DFT results

compound; space group; case; theory; formation energy E_f [eV]
wurtzite-stannite copper cadmium germanium sulfide; Pmn2₁, #31; neutral missing sulfur atom (VS), in the sulfur-rich limit; r²SCAN+rVV10; 2.17
scheelite-type calcium molybdate; -; neutral missing oxygen atom (VO), in the oxygen-rich limit; r2SCAN; 5.37
HfSi2O6; C2/c; neutral O vacancy, O-rich; r2SCAN; 5.78
RhOsSc₂; Fm3̄m, #225; neutral missing rhodium atom (VRh), in the rhodium-rich limit; r2SCAN; 2.42
GaLuO₃; P6₃cm, #185; neutral missing oxygen atom (VO), in the oxygen-rich limit; r2SCAN; 5.18
olivine-type Mg₂SiSe₄; -; neutral missing selenium atom (VSe), in the selenium-rich limit; r²SCANh; 2.66
barium metasilicate; P2₁2₁2₁, #19; neutral missing oxygen atom (VO), in the oxygen-rich limit; r2SCAN; 5.70
huntite-type PrFe₃B₄O₁₂; -; neutral missing oxygen atom (VO), in the oxygen-rich limit; r²SCAN+U; 3.94